Calculated properties

Pd2Si (P-62m), Fe2P structure, under uniaxial tensile stress along [2-1-10]
functional: r²SCAN
remark: this method missed its lab check
ideal tensile strength (first maximum of the true stress): 7.29 GPa
ideal strength normalized by Young's modulus: 0.072

a-InGaZnO (In:Ga:Zn = 3:2:1), O atom (bonded to 3 In and 1 Zn at 2.08 to 2.36 Å), sample 5, generated by quenching, no defect introduced
functional: HSE06 on r2SCAN geometries
remark: such values missed their lab check; a learned potential made the glass
electric quadrupole coupling constant C_Q of the O-17 nucleus: 3.81 MHz

atomic O adsorbed on Ru(0001) precovered with 5.9 Cl per nm², 1.02 nm² cell
functional: r2SCAN+rVV10//rev-vdW-DF2
remark: the same calculation in rev-vdW-DF2 missed its lab check on clean surfaces
formation energy ΔEf with respect to gaseous H2O and H2: -0.16 eV
E_ads − E_ads(clean surface), positive if weaker: 0.56 eV

Si, Au(Si)–In(Si) pair, charge +1, spin 1/2, about Cs symmetry, nucleus: Si with 4 Si at 2.33 to 2.36 Å, 6.19 Å from the atom with the most spin, mean of 2 alike
functional: PBEsol on HSE06 geometries
Voronoi spin population of the atom: 0.024 electrons

gaseous LaCl3(PMe3), name: trichloro(trimethylphosphine)lanthanum
functional: binary-encounter-Bethe (BEB) theory on G0W0 levels//ωB97X-D3(BJ)
remark: not checked against measurements
total electron-impact ionization cross section at the peak: 29.7 Å²
electron energy at the peak of the ionisation cross section: 66 eV

BAs (F-43m) with Se on 1.56% of the As sites (5.7×10²⁰ cm⁻³), periodic array of neutral dopants, at the undoped r2SCAN lattice, no spin-orbit coupling
functional: LAK on r2SCAN geometries
remark: the same calculation in HSE06 missed its lab check
Fermi level position above the VBM: 1.855 eV
optical (conductivity) effective mass of electrons: 0.355 m₀
plasma energy Ep without background dielectric screening: 1.49 eV

otherwise clean Ge(001)-2×1 with an in-plane strain of −3.0%, reaction SiH3* → SiH2* + H* (decomposition of an adsorbed fragment; the group's H moves to a surface Ge atom that is three or more bonds from its site, and its Si atom bonds to a surface Ge atom that is two bonds from its site) at the two atoms of one dimer (Ge-SiH3 and Ge-H), surface supercell of 2.41 nm²
functional: RPBE//r2SCAN+rVV10
remark: not checked against measurements
ΔE to the best-site product found: -0.04 eV

H_i near the interfaces of HfO2 with a SiO2 interlayer on Si(001), 2.8 Å into the amorphous SiO2 from interface 3, the second interface of SiO2 with HfO2, bonded to 1 O at charge +1, bonded to 1 Hf at charge -1, Fermi level at the VBM of Si, against H2 molecules
functional: HSE06
remark: one site in one model; not checked against measurements
ΔEf, charge state +1: -0.10 eV
ΔEf, charge state -1: 1.33 eV

ZnSnO3 (amorphous), reaction Sn-O + HF → Sn-F + H-O of one molecule with one Sn-O bond, one low-TS site: 2 Å Sn–O bond, target Sn with 5 O nearest neighbours, departing O with 2 Sn and 1 Zn nearest neighbours at angles of 126° and 132° to the bond, after reaction (product)
functional: r2SCAN+rVV10
remark: a learned potential made the glass; the molecule falls apart with no barrier; the attacked bond doesn't fully break
Sn–O distance (attacked atom to leaving atom): 2.14 Å
d(Sn–F) between the attacked atom and the F from the molecule: 2.10 Å
internuclear distance r from the transferred H to the F of the attacking molecule: 2.06 Å
interatomic distance between the departing O and the migrating H: 1.00 Å

amorphous Ga-Zn oxide (Ga:Zn = 1:2), Ga atom (bonded to 4 O at 1.83 to 1.86 Å) (the highest in coupling of 3 such), defect-free, quenched sample 4
functional: HSE06 on r2SCAN geometries
remark: such values missed their lab check; a learned potential made the glass
⁷¹Ga C_Q: 18.9 MHz

a-InGaZnO (In:Ga:Zn = 1:3:2), Zn atom (bonded to 4 O and 1 H; to 4 O without the defect; 1.53 Å from the defect) at an O vacancy holding two H (charge +2; as one H on metal and a hydroxyl; the missing O was bonded to 2 Ga and 2 Zn; nearest metals Zn at 1.5 Å, Ga at 1.9 Å, Zn at 2.2 Å, Ga at 2.3 Å and Ga at 3.3 Å)
functional: HSE06 on r2SCAN geometries
remark: such values missed their lab check; a learned potential made the glass
C_Q (e²qQ/h) of ⁶⁷Zn: -20.2 MHz

decomposition of adsorbed CCHCHCCO to adsorbed CCHCHC and adsorbed CO on the Pt(111) surface
functional: harmonic transition-state theory on optB88-vdW//rev-vdW-DF2
remark: the same calculation in rev-vdW-DF2 missed its lab check on barriers
200 °C forward rate constant, log10(k/s⁻¹): 3.4
300 °C forward rate constant, log10(k/s⁻¹): 5.1
400 °C forward rate constant, log10(k/s⁻¹): 6.3
common logarithm of the rate constant of the back reaction in s⁻¹ per site, at 300 °C and unit coverages: -0.1

HCO adsorbed on Ir(111) precovered with 1.9 acac per nm², 1.61 nm² cell, acac: acetylacetonate
functional: optB88-vdW//rev-vdW-DF2
remark: the same calculation in rev-vdW-DF2 missed its lab check on clean surfaces; the clean surface's cell may differ in width
E_ads − E_ads(clean surface), positive if weaker: -0.04 eV

amorphous InGaZnO4 with 6.9 OH per nm², band of the Mo-O stretch of O bonded to Ga and Mo (the higher in wavenumber of 2 such; one mode per cell) at the reacting site after the step O-MoO2Cl* + H2O → O-MoO2(OH)* + HCl (earlier: MoO2Cl2 binds at O-H and loses Cl as HCl), 1.2 nm² cell
functional: rev-vdW-DF2
remark: one small patch, and a learned potential made the glass; the product may have lower forms
avg. bond length (stretching bonds): 1.742 Å

TiSi (Pnma), dissolved Ag, rich limits set by the pure elements or spontaneous vacancies, ignoring other compounds
functional: optB86b-vdW on r2SCAN geometries
remark: the same calculation in r2SCAN missed its lab check
equilibrium activation energy for diffusion by the Ti vacancy mechanism, relative to its most stable site (Ti-rich limit): 8.51 eV
equilibrium activation energy for diffusion by the Ti vacancy mechanism, relative to its most stable site (Si-rich limit): 4.51 eV

(Ba,Mo)-codoped HfO2 in the non-polar Pbcn phase, with Ba on 3.12% and Mo on 3.12% of cation sites, stress-free, Hf30BaMoO64 SQS supercell, one configuration
functional: r2SCAN+rVV10
CN_eff(Ba): 6.8
average bond length lav of Ba: 2.540 Å
CN_eff(Hf): 5.8
average bond length lav of Hf: 2.082 Å
CN_eff(Mo): 5.3
average bond length lav of Mo: 1.898 Å

rhombohedral LaAlO3 (R-3c), N on O's site, charge +3, C1 symmetry, local vibrational mode: the highest of 3 found about its light atoms
functional: RPBE at r2SCAN's lattice
remark: its lab check passed, but had no case like this
wave number within the harmonic approximation: 893 cm^-1

β-Ga2O3 (C2/m), Be on Ga's site next to a vacancy of O, on the Ga site with 4 O neighbours at a mean 1.84 Å and the O site with 3 Ga neighbours at a mean 1.91 Å, net spin 1 μB at charge 0 and 0 μB at charge -1, in a metastable form at charge -1
functional: HSE06
remark: one charge is never the lowest (negative U)
ε(0/-1) − Ev: 3.79 eV
Ec − ε(0/-1): 0.42 eV

otherwise clean In0.5Ga0.5As(110), reaction H* + H* → H2(g) (recombinative desorption) at two bonded surface atoms (Ga-H and As-H), 1.46 nm² cell
functional: HSE06-D3(BJ)//r2SCAN+rVV10
remark: r2SCAN+rVV10 missed its lab check on barriers; a higher saddle may lie on the way; one random arrangement of the alloy
activation energy barrier (Ea): 1.39 eV
reverse barrier from the adsorbed products: 1.36 eV

HfZrO4 (Pc), point defect O(i), M_tot = 1 μ_B at q = -1, M_tot = 0 μ_B at q = -2
functional: r²SCAN
remark: one charge is never the lowest (negative U); from an extrapolated curve; such values missed their lab check
Franck–Condon relaxation energy in charge state -1 after a vertical transition from charge state -2: 1.18 eV
Huang–Rhys factor in charge state -1, starting from the geometry of charge state -2: 36

N at the [1-10] Σ19 (116) symmetric tilt grain boundary in bcc W, one segregated atom for every 0.62 nm² of boundary
functional: r²SCAN
remark: only its sign was checked against measurements; the host has moments that may be an artifact
effect of solute on work of separation, per solute atom, Rice-Wang (positive = cohesion-enhancing, negative = embrittling), without solute rearrangement to other surface sites: -0.29 eV
solute-induced change in work of separation, without solute migration to a more stable surface site: -0.08 J/m2

(V_As + F) near the interface of cation-terminated In0.5Ga0.5As(001) with overlying Al2O3, In0.5Ga0.5As side, 7.9 Å from interface 1, i.e. the upper (001) face of In0.5Ga0.5As with cation termination meeting Al2O3
functional: HISS
remark: one site in one model; a metastable level in HSE06; the same calculation in HSE06 missed its lab check
(+2/+1) charge transition level above the VBM of In0.5Ga0.5As: 0.81 eV
(+1/0) charge transition level above the VBM of In0.5Ga0.5As: 0.19 eV

reaction Co(iPr-dad)2* → Co(CH3CH(CH3)NCHCNCH(CH3)CH3)(iPr-dad)* + H* on Co/Si-terminated CoSi(100) precovered with 0.6 iPr-dad per nm², 1.56 nm² cell, iPr-dad: 1,4-diisopropyl-1,4-diazabutadiene
functional: optB88-vdW//rev-vdW-DF2
remark: the same calculation in rev-vdW-DF2 missed its lab check on clean surfaces' barriers; any barrier to entering the layer is left out
transition-state energy referenced to the vapor-phase reactant: -1.63 eV

InAl3As4 (P-43m), point defect Ir(In), ordered alloy
functional: r²SCAN
remark: this charge state isn't settled
Bader charge on Ir for defect charge state q = 0: -0.19 e
Bader charge on Ir for defect charge state q = -1: -0.22 e